Mg3OsO6(21-34) surface [R-3, no. 148] was studied in r2SCAN meta-GGA, where its surface formation energy equals 1.18 J/m2. BaCuCl3 [P21/c] was studied in phonons at Γ and the response to a field (r2SCAN+rVV10), where its total (electronic + ionic) dielectric constant passed to AMSET equals 8.5 and its polar phonon effective energy ħω_eff equals 19 meV.